TmCo₂As₂ (P4/nmm) by PBE -> lattice parameter along the a axis 4.064 Å, length of lattice vector c 9.378 Å
Ta₅NbC₆ (P6̄), at 3 GPa by PBE -> lattice parameter along the a axis 5.280 Å, length of lattice vector c 6.021 Å, ρ 12.22 g/cm³, mean nearest-neighbour distance 2.164 Å, shortest bond length from Nb to its first coordination sphere 2.210 Å, longest Nb bond length in the first coordination shell 2.210 Å
ordered Ir₂Ge₀.₅Si₀.₅ (P6̄m2), at 6 GPa by PBEsol -> lattice parameter along the a axis 4.173 Å, length of lattice vector c 5.425 Å, ρ 17.65 g/cm³, mean nearest-neighbour distance 2.496 Å, average distance from the Ir site to its first coordination shell 2.696 Å
Ta₂O₅ (tantalum(V) oxide) (Pmm2), (001) biaxial strain, ε = +2.4% by PBEsol -> lattice parameter along the a axis 3.926 Å, length of lattice vector b 7.486 Å, length of lattice vector c 6.105 Å, ρ 8.179 g/cm³, mean nearest-neighbour distance 1.956 Å, shortest bond length from O to its first coordination sphere 1.926 Å; vs observed: unstrained Ta2O5 (phase not stated): density 8.2 g/cm³ (printed as specific gravity)
AuCuMn₂Sb₂ (Cm), uniaxial strain ∥ [001]: -0.5% by PBE -> lattice parameter along the a axis 7.646 Å, length of lattice vector b 4.450 Å, length of lattice vector c 7.636 Å, ρ 8.277 g/cm³, mean nearest-neighbour distance 2.656 Å, shortest bond length from Mn to its first coordination sphere 2.628 Å
6H-zinc(II) sulfide (P6₃mc) by PBE -> lattice parameter along the a axis 3.851 Å, length of lattice vector c 18.89 Å, ρ 4.001 g/cm³, mean nearest-neighbour distance 2.359 Å; vs observed: a = 3.82, c = 18.71 Å (6H), density 4.099 g/cm³ (6H)
HfZrNbN₃ (I4mm), (001) biaxial strain, ε = +0.8% by PBEsol -> lattice parameter along the a axis 3.189 Å, length of lattice vector c 13.42 Å, ρ 9.843 g/cm³, mean nearest-neighbour distance 2.203 Å, shortest bond length from N to its first coordination sphere 2.143 Å, longest N bond length in the first coordination shell 2.329 Å
In₂GaSe₃ (C2/m), (001) biaxial strain, ε = -1.5% by PBE+D3(BJ) -> lattice parameter along the a axis 11.25 Å, length of lattice vector b 3.953 Å, length of lattice vector c 14.34 Å, ρ 5.959 g/cm³, mean nearest-neighbour distance 2.579 Å, shortest bond length from In to its first coordination sphere 2.656 Å